DFT results

TiO2 (anatase, 8 f.u.) with Ti partially replaced by 1 Y and 1 Ta, lowest arrangement found, stress-free, space group P1, the ideal anatase cell's axes a ≤ b / DFT-LDA (remark: not checked against measurements; the cell is polar, so this may be a frozen ferroelectric's response; includes local shifts around the defects) / formal-charge ionic polarization 4.9 μC/cm2
perovskite SrTiO3 with 4 Sr replaced by Ba in a supercell of 8 formula units, one quasi-random cell, (001) film at +2% biaxial strain, space group Ama2, pseudocubic axes a ≤ b / DFT-LDA (remark: not checked against measurements; for one orientation of the dopants; the cell is polar, so this may be a frozen ferroelectric's response; omits the quantum motion that keeps real SrTiO3 non-polar; includes local shifts around the defects) / formal-charge ionic polarization 24.8 μC/cm2